Computed values

glassy In₂O₃, 17 O atoms (those within 4 Å of the defect) at an O vacancy holding two H (charge 0; as two H on metals; the missing O was bonded to 4 In; nearest metals In at 1.8 Å, In at 2.4 Å, In at 2.5 Å, In at 3.1 Å and In at 3.7 Å) / r²SCAN (remark: not checked against measurements; a learned potential made the glass) / mean initial-state O 1s binding-energy shift (relative to the same atoms without the defect): -0.11 eV
amorphous mixed oxide of indium, gallium and zinc in the atomic proportions 1:4:1, 15 O atoms (those within 4 Å of the defect) at an O vacancy holding two H (charge 0; as two H on metals; the missing O was bonded to 1 In and 2 Ga; nearest metals Ga at 2.1 Å, Ga at 2.4 Å, In at 2.5 Å, Ga at 2.9 Å and Ga at 3.3 Å) / r²SCAN (remark: not checked against measurements; a learned potential made the glass) / mean initial-state O 1s binding-energy shift (relative to the same atoms without the defect): -0.03 eV
low-density non-crystalline InGaZnO₄ (mass density 5.53 g/cm³), 17 O atoms (those within 4 Å of the defect) at an O vacancy holding two H (charge 0; as two H on metals; the missing O was bonded to 1 Ga and 2 Zn; nearest metals Zn at 1.7 Å, Ga at 2.2 Å, Zn at 2.6 Å, Zn at 3.3 Å and Ga at 3.7 Å) / r²SCAN (remark: not checked against measurements; a learned potential made the glass; includes a lasting rearrangement of the glass) / mean initial-state O 1s binding-energy shift (relative to the same atoms without the defect): -0.08 eV
(010)-oriented monoclinic HfO₂ between two (001)-oriented TiN electrodes with O added at an areal density of 3.7 nm⁻², model's 4 O atoms bonded to one Hf and one Ti in the monoclinic HfO2(010) in a stack / PBEsol on r2SCAN geometries (remark: atoms' shifts narrowly missed their lab check; one small model of the interface; the shift's zero is unsure by a few tenths of an eV) / mean initial-state O 1s binding-energy shift (relative to the mean line 3 to 5.5 Å from the metal in the monoclinic HfO2(010)): -0.23 eV / lowest initial-state O 1s binding-energy shift (relative to the mean line 3 to 5.5 Å from the metal in the monoclinic HfO2(010)): -0.25 eV / highest initial-state O 1s binding-energy shift (relative to the mean line 3 to 5.5 Å from the metal in the monoclinic HfO2(010)): -0.22 eV